Computed values

PBEsol on HSE06 geometries gives a F_O-Ti_Hf pair in zircon-type HfSiO4 (charge -1, spin 1, about Cs symmetry, nucleus: O with 1 Si at 1.60 Å, 1 Ti at 2.11 Å and 1 Hf at 2.13 Å, 2.11 Å from the atom with the most spin) an isotropic ¹⁷O HFCC of 6.43 MHz, a ¹⁷O dipolar hyperfine coupling T (A∥ = a_iso + 2T) of -0.03 MHz, a ¹⁷O CQ of -2.30 MHz and a Voronoi spin population of the atom of 0.042 electrons.
DD-PBE0 on HSE06 geometries gives a vanadium substitutional on Hf in baddeleyite-type HfO2 (charge -1, spin 1, about C1 symmetry, nucleus: O with 3 Hf at 2.12 to 2.22 Å and 1 V at 2.15 Å, 2.15 Å from the atom with the most spin) an isotropic ¹⁷O HFCC of 1.71 MHz, a ¹⁷O dipolar hyperfine coupling T (A∥ = a_iso + 2T) of -1.20 MHz, a ¹⁷O CQ of -0.94 MHz and a Voronoi spin population of the atom of 0.011 electrons.
DD-PBE0 on HSE06 geometries predicts that Al on Sn's site next to F on O's site in rutile SnO2 (P42/mnm) (charge +1, spin 1/2, about Cs symmetry, nucleus: O with 1 Al at 2.04 Å and 2 Sn at 2.24 Å, with the most spin) has an isotropic ¹⁷O HFCC of -53.3 MHz, a ¹⁷O dipolar hyperfine coupling T (A∥ = a_iso + 2T) of -128 MHz, a ¹⁷O CQ of -12.8 MHz and a Voronoi spin population of the atom of 0.870 electrons.
PBEsol on HSE06 geometries gives a N_O-Y_Zr pair in monoclinic ZrO2 (charge -1, spin 1/2, on the O site with 4 Zr at a mean 2.21 Å, about C1 symmetry, nucleus: O with 3 Zr at 2.14 to 2.21 Å and 1 Y at 2.25 Å, 2.75 Å from the atom with the most spin) (remark: this charge is never the stable one) an isotropic ¹⁷O HFCC of -5.02 MHz, a ¹⁷O dipolar hyperfine coupling T (A∥ = a_iso + 2T) of -5.09 MHz, a ¹⁷O CQ of 1.29 MHz and a Voronoi spin population of the atom of 0.030 electrons.
DD-PBE0 on HSE06 geometries predicts that a C_O-Zn_Al pair in α-Al2O3 (R-3c) (charge +2, spin 1/2, about C1 symmetry, nucleus: O with 4 Al at 1.84 to 1.97 Å, 2.62 Å from the atom with the most spin) has an isotropic ¹⁷O HFCC of -11.4 MHz, a ¹⁷O dipolar hyperfine coupling T (A∥ = a_iso + 2T) of -4.72 MHz, a ¹⁷O CQ of 2.23 MHz and a Voronoi spin population of the atom of 0.027 electrons.
r2SCAN on HSE06 geometries predicts that a N_O-Si_Y pair in cubic Y2O3 (Ia-3) (charge +3, spin 1/2, on the Y site with 6 O at a mean 2.28 Å, about C1 symmetry, nucleus: O with 1 Si at 1.66 Å and 3 Y at 2.35 to 2.59 Å, 2.61 Å from the atom with the most spin) (remark: in a test radical the isotropic part was over 25% off the all-electron value) has an isotropic ¹⁷O HFCC of -5.65 MHz and a ¹⁷O dipolar hyperfine coupling T (A∥ = a_iso + 2T) of -3.81 MHz.
r2SCAN on HSE06 geometries predicts that Tc on Mg's site in MgO (Fm-3m) (charge +3, spin 1, about D4h symmetry, nucleus: O with 1 Tc at 2.01 Å and 5 Mg at 2.16 to 2.28 Å, 2.01 Å from the atom with the most spin, mean of 2 alike) (remark: in a test radical the isotropic part was over 25% off the all-electron value) has an isotropic ¹⁷O HFCC of -7.25 MHz and a ¹⁷O dipolar hyperfine coupling T (A∥ = a_iso + 2T) of 4.45 MHz.
HSE06 predicts that an Al_Si-Ga_Si pair in low quartz (SiO2) (charge -1, spin 1/2, about C1 symmetry, nucleus: O with 1 Si at 1.58 Å and 1 Al at 1.70 Å, 2.71 Å from the atom with the most spin) has an isotropic ¹⁷O HFCC of -1.24 MHz, a ¹⁷O dipolar hyperfine coupling T (A∥ = a_iso + 2T) of -4.45 MHz, a ¹⁷O CQ of -3.61 MHz, a η_EFG of 0.29, a Voronoi spin population of the atom of 0.023 electrons and a p-orbital spin population in the atom's PAW sphere of 0.021 electrons.
HSE06 predicts that a Si_Hf-W_Hf pair in HfZrO4 (hafnium zirconium oxide) (Pc) (polar orthorhombic phase, Hf and Zr in alternate (001) planes, charge +1, spin 1/2, about C1 symmetry, nucleus: O with 1 W at 1.87 Å and 2 Zr at 2.09 to 2.16 Å, 1.87 Å from the atom with the most spin) has an isotropic ¹⁷O HFCC of 3.46 MHz, a ¹⁷O dipolar hyperfine coupling T (A∥ = a_iso + 2T) of -3.80 MHz, a ¹⁷O CQ of 2.73 MHz, a η_EFG of 0.56, a Voronoi spin population of the atom of 0.013 electrons and a s-orbital spin population in the atom's PAW sphere of -0.001 electrons.
PBEsol on HSE06 geometries gives the point defect Hg_Ge in tetragonal GeO2 (charge 0, spin 1, about D2h symmetry, nucleus: O with 2 Ge at 1.84 to 1.87 Å and 1 Hg at 2.08 Å, 2.08 Å from the atom with the most spin, mean of 4 alike) an isotropic ¹⁷O HFCC of -24.3 MHz, a ¹⁷O dipolar hyperfine coupling T (A∥ = a_iso + 2T) of -17.7 MHz, a ¹⁷O CQ of 9.05 MHz and a Voronoi spin population of the atom of 0.209 electrons.
PBEsol on HSE06 geometries gives a Fe_Ga-Mg_Ga pair in monoclinic Ga2O3 (charge -1, spin 5/2, on the Ga site with 6 O at a mean 2.00 Å and the Ga site with 6 O at a mean 2.00 Å, about C1 symmetry, nucleus: O with 2 Ga at 1.84 to 1.97 Å, 1 Fe at 2.07 Å and 1 Mg at 2.14 Å, 2.07 Å from the atom with the most spin) an isotropic ¹⁷O HFCC of -11.5 MHz, a ¹⁷O dipolar hyperfine coupling T (A∥ = a_iso + 2T) of -2.58 MHz and a Voronoi spin population of the atom of 0.107 electrons.
DD-PBE0 on HSE06 geometries predicts that Na on Zn's site next to Na on Zn's site in wurtzite ZnO (P63mc) (charge -1, spin 1/2, about Cs symmetry, nucleus: O with 2 Zn at 1.98 Å and 2 Na at 2.25 to 2.27 Å, with the most spin) has an isotropic ¹⁷O HFCC of -43.9 MHz, a ¹⁷O dipolar hyperfine coupling T (A∥ = a_iso + 2T) of -125 MHz, a ¹⁷O CQ of -14.6 MHz and a Voronoi spin population of the atom of 0.856 electrons.
HSE06 predicts that a C_O-Sn_In pair in c-In2O3 (charge 0, spin 1/2, on the In site with 6 O at a mean 2.18 Å, about C1 symmetry, nucleus: O with 1 Sn at 2.16 Å and 3 In at 2.16 to 2.29 Å, 2.88 Å from the atom with the most spin) has an isotropic ¹⁷O HFCC of -27.2 MHz, a ¹⁷O dipolar hyperfine coupling T (A∥ = a_iso + 2T) of -9.01 MHz, a ¹⁷O CQ of 1.83 MHz, a η_EFG of 0.41, a Voronoi spin population of the atom of 0.052 electrons and a s-orbital spin population in the atom's PAW sphere of 0.003 electrons.
HSE06 predicts that B on Si's site next to O on N's site in Si2N2O (Cmc21) (charge -1, spin 1/2, about C1 symmetry, nucleus: O with 2 Si at 1.62 to 1.63 Å, part of the defect, 2.8 Å from the atom with the most spin) (remark: this charge is never the stable one) has an isotropic ¹⁷O HFCC of 0.29 MHz, a ¹⁷O dipolar hyperfine coupling T (A∥ = a_iso + 2T) of -0.22 MHz, a ¹⁷O CQ of -5.19 MHz, a η_EFG of 0.37 and a Voronoi spin population of the atom of 0.002 electrons.
DD-PBE0 on HSE06 geometries gives a Ge_La-Si_La pair in hexagonal La2O3 (charge +1, spin 1/2, about C1 symmetry, nucleus: O with 5 La at 2.42 to 2.81 Å, 3.3 Å from the atom with the most spin, mean of 2 alike) (remark: this charge is never the stable one) an isotropic ¹⁷O HFCC of -10.6 MHz, a ¹⁷O dipolar hyperfine coupling T (A∥ = a_iso + 2T) of -4.04 MHz, a ¹⁷O CQ of 1.21 MHz and a Voronoi spin population of the atom of 0.032 electrons.